Computed values

galena (PbS), Sb(Pb)
functional: HSE06
shortest Sb–S bond length, q = +1: 2.51 angstrom
displacement of Sb from the lattice site in charge state +1: 0.27 angstrom